Pd4Ag3Au4 (Immm) by r2SCAN → palladium 4d density of states at the Fermi energy per eV per palladium atom 0.50, silver 4d density of states at the Fermi energy per eV per silver atom 0.043, gold 5d density of states at the Fermi energy per eV per gold atom 0.085
ScHf₂ (C2/c, monoclinic) by r2SCAN → scandium 3d density of states at the Fermi energy per eV per scandium atom 0.75, hafnium 5d density of states at the Fermi energy per eV per hafnium atom 0.67
Ta₃Ni₇ (P-1, triclinic) by r2SCAN → tantalum 5d density of states at the Fermi energy per eV per tantalum atom 0.75, nickel 3d density of states at the Fermi energy per eV per nickel atom 0.45
ScMgZrTi (P4mm, tetragonal) by r2SCAN → scandium 3d density of states at the Fermi energy per eV per scandium atom 0.92, zirconium 4d density of states at the Fermi energy per eV per zirconium atom 0.73, titanium 3d density of states at the Fermi energy per eV per titanium atom 0.70
NiCo2Te4 (C2/m) by r2SCAN → nickel 3d density of states at the Fermi energy per eV per nickel atom 0.58, cobalt 3d density of states at the Fermi energy per eV per cobalt atom 0.39, tellurium 5s density of states at the Fermi energy per eV per tellurium atom 0.019, tellurium 5p density of states at the Fermi energy per eV per tellurium atom 0.25
Sr₂RhPt₃As₄ (P-4m2, tetragonal) by r2SCAN → strontium 4d density of states at the Fermi energy per eV per strontium atom 0.36, rhodium 4d density of states at the Fermi energy per eV per rhodium atom 1.22, platinum 5d density of states at the Fermi energy per eV per platinum atom 0.45, arsenic 4s density of states at the Fermi energy per eV per arsenic atom 0.073, arsenic 4p density of states at the Fermi energy per eV per arsenic atom 0.48
HfRhGa (P-62m, hexagonal) by r2SCAN → hafnium 5d density of states at the Fermi energy per eV per hafnium atom 0.70, rhodium 4d density of states at the Fermi energy per eV per rhodium atom 0.63, gallium 4s density of states at the Fermi energy per eV per gallium atom 0.025, gallium 4p density of states at the Fermi energy per eV per gallium atom 0.61
LaGa₄Al₂ (Immm, orthorhombic) by r2SCAN → lanthanum 5d density of states at the Fermi energy per eV per lanthanum atom 0.22, lanthanum 4f density of states at the Fermi energy per eV per lanthanum atom 0.055, gallium 4s density of states at the Fermi energy per eV per gallium atom 0.019, gallium 4p density of states at the Fermi energy per eV per gallium atom 0.077, aluminum 3p density of states at the Fermi energy per eV per aluminum atom 0.080
NpPt₃ (P6₃/mmc, hexagonal) by r2SCAN → neptunium 6d density of states at the Fermi energy per eV per neptunium atom 0.047, neptunium 5f density of states at the Fermi energy per eV per neptunium atom 0.97, platinum 5d density of states at the Fermi energy per eV per platinum atom 0.073
MgRuSn (I4mm, tetragonal) by r2SCAN → ruthenium 4d density of states at the Fermi energy per eV per ruthenium atom 0.19, tin 5s density of states at the Fermi energy per eV per tin atom 0.015, tin 5p density of states at the Fermi energy per eV per tin atom 0.050
Ta₆Mo (R-3m, rhombohedral) by r2SCAN → tantalum 5d density of states at the Fermi energy per eV per tantalum atom 0.96, molybdenum 4d density of states at the Fermi energy per eV per molybdenum atom 0.75
ZrTi₄In (Cmmm, orthorhombic) by r2SCAN → zirconium 4d density of states at the Fermi energy per eV per zirconium atom 1.35, titanium 3d density of states at the Fermi energy per eV per titanium atom 0.88, indium 5s density of states at the Fermi energy per eV per indium atom 0.007, indium 5p density of states at the Fermi energy per eV per indium atom 0.15
CaBe2Ge2-type SrPd₂Sb₂ by r2SCAN → strontium 4d density of states at the Fermi energy per eV per strontium atom 0.33, palladium 4d density of states at the Fermi energy per eV per palladium atom 0.28, antimony 5s density of states at the Fermi energy per eV per antimony atom 0.050, antimony 5p density of states at the Fermi energy per eV per antimony atom 0.47
CaRh (Cmcm) by r2SCAN → calcium 3d density of states at the Fermi energy per eV per calcium atom 0.16, rhodium 4d density of states at the Fermi energy per eV per rhodium atom 0.59
Ca₂ZnGe₂ (C2/m, monoclinic) by r2SCAN → calcium 3d density of states at the Fermi energy per eV per calcium atom 0.14, zinc 3d density of states at the Fermi energy per eV per zinc atom 0.004, germanium 4s density of states at the Fermi energy per eV per germanium atom 0.018, germanium 4p density of states at the Fermi energy per eV per germanium atom 0.086
Nb2Mn3Si (P63/mmc) by r2SCAN → niobium 4d density of states at the Fermi energy per eV per niobium atom 0.81, manganese 3d density of states at the Fermi energy per eV per manganese atom 0.80, silicon 3p density of states at the Fermi energy per eV per silicon atom 0.24